formula; case; functional; remark; self-trapping energy [eV]
chalcopyrite AgGaS2; electron self-trapping; r2SCAN; no self-trapped carrier was found; 0.00